We ran PET-MAD-S 1.6 (machine-learned potential) on Ga$_{2}$BiI (space group P3m1) (remark: doubtful: it includes the strain energy of another functional's geometry) and found that its formation energy is -0.04 eV per atom. When Hg2Cd2SeSTe2 (space group Pmm2) (+1% biaxial strain in the (001) plane) is calculated with Stillinger-Weber (force field), the volume is 30.2 Å³ per atom. We ran PET-MAD-S 1.6 (machine-learned potential) on Sc$_{2}$InN$_{3}$ (space group Immm) and found that its bulk modulus is 194 GPa. We ran GGA-PBEsol on LiAgCuSe2 (space group C2/m) and found that its density of states within about 0.2 eV of the Fermi level is 0.310 states/eV per atom. When TaNb6C7 (space group R-3m) is calculated with r2SCAN+SOC, the density of states within about 0.4 eV of the Fermi level is 0.354 states/eV per atom. When NiAlF$_{5}$ (space group C2/m) (+1.6% biaxial strain in the (001) plane, other dimensions held) is calculated with GGA-PBEsol (remark: doubtful), the energy relative to the unstrained cell is 4.006 meV/atom. We ran LDA on a 2D sheet of Ga$_{4}$N$_{3}$Cl$_{3}$ (remark: doubtful) and found that its ionization energy is 6.79 eV. We ran GGA-PBEsol on ZrWTaC₃ (space group P3m1) and found that its volume is 11.2 Å³ per atom. When VHfCN (space group P4/mmm) is calculated with revPBE, the density of states within about 0.2 eV of the Fermi level is 0.624 states/eV per atom, the mean Fermi velocity is 4.347 10⁵ m/s and the spin polarisation near the Fermi level is 10.33 %. We ran GGA-PBEsol on monoclinic ZrO$_{2}$ (space group P2$_{1}$/c) (+3% biaxial strain in the (001) plane) and found that its longest distance from Zr to its first shell of neighbours is 2.317 Å and its strain normal to the (001) plane is -2.528 %. When HgCdSSe (space group Pmm2) is calculated with GGA-PBE, the lowest optical phonon at the zone centre (negative if imaginary) is 27.45 cm⁻¹. When ordered Hg$_{0.25}$Zn$_{0.75}$S (space group P3m1) (+1.5% biaxial strain in the (0001) plane, other dimensions held) is calculated with GGA-PBE, the electron effective mass is 0.11 electron masses.